| Formula | Symmetry | Case | Functional | Remark | Result |
|---|---|---|---|---|---|
| isolated H⁰–Lu⁰ atom pair | - | lowest-energy state found, classical scattering from the repulsive branch, Lu incident on H at rest, as a function of laboratory energy | scalar-relativistic r2SCAN | not checked against measurements | elastic stopping cross section at 17458 eV 230 eV Å²; elastic stopping cross section at 52373 eV 336 eV Å²; elastic stopping cross section at 174578 eV 438 eV Å²; elastic stopping cross section at 523735 eV 486 eV Å² |
| reaction step from IrF6* and BH2* to IrF5* and BH2F* on the Ir(211) facet | - | - | rev-vdW-DF2 | this method puts whole depositions too far uphill; a bond is so stretched that an adsorbate may be little more than its pieces | ΔrE for separately adsorbed species -1.50 eV |
| gaseous AlH2(NH2) | - | name: amidodihydridoaluminium | r2SCAN-D4//ωB97X-D3(BJ) | this method's mean absolute error is over its lab check's limit | vertical ionization energy 10.01 eV |
| zinc oxide ZnO | - | Bi on the Zn site, charge-state-specific ground-state geometry | HSE06 | not checked against measurements | (3+/2+) CTL above the VBM 0.09 eV; ∂(ε(+3/+2) − E_VBM)/∂P -37 meV/GPa; rate of change with pressure of EC − ET for the (+3/+2) level 53 meV/GPa |
| a-InGaZnO4 | - | O atom (bonded to 3 In and 1 Ga; 2.62 Å from the defect) at interstitial H (charge -1; as H on metal; nearest metals Zn at 1.6 Å, Zn at 1.8 Å, In at 2.7 Å, In at 2.7 Å and Zn at 3.2 Å) | LAK on r2SCAN geometries | such values missed their lab check; a learned potential made the glass; usually not the lowest form at this charge; includes a lasting rearrangement of the glass | nuclear quadrupole coupling constant C_Q of ¹⁷O -2.79 MHz |
| bare monoclinic HfO2(-111) | - | C atom (bonded to O and 2 C) of intact adsorbed hexafluoroacetylacetone (enol), coverage 0.76 per nm² | r2SCAN+rVV10 | at best metastable, as a reacted form is lower | d_C-O 1.30 Å; d_min(C–C) 1.35 Å; longest C–C bond length 1.53 Å; vertical offset Δz from the highest non-H atom of the pre-adsorption surface 1.6 Å |
| gas-phase DEA reaction TaO2H + e⁻ → Ta(O)H + O⁻ | - | - | PBE0-D3(BJ)//ωB97X-D3(BJ) | not checked against measurements; a ground state's spin is unsure | 0 K thermochemical limit for the reaction 5.66 eV |
| β-Ga2O3 | C2/m | C on O's site next to C on O's site, in its lowest form at each charge | HSE06 | not checked against measurements | ΔEf (q = +2, EF = E_VBM) at a hydrostatic volume change ΔV/V0 = -1.5% 152 meV; ΔEf (q = +2, EF = E_VBM) at a hydrostatic volume change ΔV/V0 = +1.5% -156 meV; formation enthalpy change of the defect in charge state +2 with -2% equibiaxial strain in the (001) plane, Fermi energy at the valence-band edge 127 meV; formation enthalpy change of the defect in charge state +2 with +2% equibiaxial strain in the (001) plane, Fermi energy at the valence-band edge 74 meV; change in defect formation energy at -1% strain under uniaxial stress along [100], charge state +2, Fermi level at the VBM -58 meV; change in defect formation energy at +1% strain under uniaxial stress along [100], charge state +2, Fermi level at the VBM 61 meV |